Simulation summary

CCSD(T)//ωB97X-D3(BJ) predicts that the gas-phase ion-pair formation e⁻ + GeMe2F → GeMeF⁺ + CH3⁻ + e⁻ (remark: not checked against measurements) has a reaction threshold energy from thermochemistry at 0 K of 10.68 eV.
PBE0-D3(BJ)//ωB97X-D3(BJ) gives the gas-phase ion-pair formation e⁻ + GeMe3(SiCl3) → GeMe3⁺ + SiCl3⁻ + e⁻ (remark: not checked against measurements) a reaction threshold energy from thermochemistry at 0 K of 6.75 eV.
ωB97M-V//ωB97X-D3(BJ) gives the reaction SnI$_{2}$(g) + e⁻ → SnI⁺(g) + I(g) + 2e⁻ (remark: not checked against measurements) a reaction threshold energy from thermochemistry at 0 K of 9.54 eV.
PBE0-D3(BJ)//ωB97X-D3(BJ) predicts that the gas-phase dissociative ionization e⁻ + GeCl3(OEt) → GeCl3⁺ + OEt + 2 e⁻ (remark: not checked against measurements; a structure keeps a stray imaginary mode) has a reaction threshold energy from thermochemistry at 0 K of 11.93 eV.
r2SCAN-D4//ωB97X-D3(BJ) predicts that the gas-phase dissociative ionization e⁻ + nPr → C3H6⁺ + H + 2 e⁻ (parent molecule: propyl radical) (remark: not checked against measurements) has a reaction threshold energy from thermochemistry at 0 K of 10.89 eV.
r2SCAN-D4//ωB97X-D3(BJ) predicts that the reaction TeBr(NH$_{2}$)(g) + e⁻ → TeBr(g) + NH$_{2}$⁻(g) (remark: not checked against measurements) has a reaction threshold energy from thermochemistry at 0 K of 1.64 eV.
ωB97M-V//ωB97X-D3(BJ) predicts that the gas-phase dissociative electron attachment e⁻ + ZnMe(CH2SiMe3) → Zn(CH2SiMe3) + CH3⁻ (remark: not checked against measurements) has a reaction threshold energy from thermochemistry at 0 K of 3.11 eV.
CCSD(T)//ωB97X-D3(BJ) predicts that the reaction Li(OAc)(g) + e⁻ → Li⁺(g) + OAc⁻(g) + e⁻ (remark: not checked against measurements) has a reaction threshold energy from thermochemistry at 0 K of 7.40 eV.
ωB97M-V//ωB97X-D3(BJ) gives electron-impact ion-pair formation of Ca⁺ and O⁻ from gas-phase CaO (remark: not checked against measurements) a reaction threshold energy from thermochemistry at 0 K of 8.54 eV.
ωB97M-V//ωB97X-D3(BJ) predicts that the gas-phase dissociative ionization e⁻ + ZnMe(nPr) → ZnMe⁺ + nPr + 2 e⁻ (remark: not checked against measurements) has a reaction threshold energy from thermochemistry at 0 K of 10.17 eV.
PBE0-D3(BJ)//ωB97X-D3(BJ) predicts that the gas-phase dissociative electron attachment e⁻ + SiMe(NMe2)2 → Si(NMe2)2 + CH3⁻ (remark: not checked against measurements) has a reaction threshold energy from thermochemistry at 0 K of 1.94 eV.
CCSD(T)//ωB97X-D3(BJ) predicts that dissociative ionization of gaseous AsH$_{2}$Br into AsH$_{2}$ + Br⁺ + 2 e⁻ by electron impact (remark: not checked against measurements) has a reaction threshold energy from thermochemistry at 0 K of 14.21 eV.
ωB97M-V//ωB97X-D3(BJ) predicts that dissociative electron attachment to gas-phase ScOF yielding ScF⁻ + O (remark: not checked against measurements) has a reaction threshold energy from thermochemistry at 0 K of 5.76 eV.
r2SCAN-D4//ωB97X-D3(BJ) predicts that the gas-phase dissociative ionization e⁻ + Re(OMe) → Re + OCH3⁺ (rearranged) + 2 e⁻ (remark: not checked against measurements) has a reaction threshold energy from thermochemistry at 0 K of 10.42 eV.
ωB97M-V//ωB97X-D3(BJ) gives the gas-phase dissociative ionization e⁻ + OEt → C2H5 + O⁺ + 2 e⁻ (parent molecule: ethoxyl radical) (remark: not checked against measurements; unsure, as CCSD(T) disagrees; a structure keeps a stray imaginary mode) a reaction threshold energy from thermochemistry at 0 K of 17.82 eV.
r2SCAN-D4//ωB97X-D3(BJ) gives the dipolar dissociation (DD) channel e⁻ + SnCl$_{2}$(CO) → Cl⁻ + [SnCl(CO)]⁺ + e⁻ (gas phase) (remark: not checked against measurements) a reaction threshold energy from thermochemistry at 0 K of 7.30 eV.